First-principles data

## Hg6Zn5CdSe4Te8 (Fmm2)
LDA results
remark: doubtful: it includes the strain energy of another functional's geometry
energy of mixing from Hg3Zn3Se2Te4 and Hg3Cd3Se2Te4 in the Pmm2 structure: 1.863 meV/atom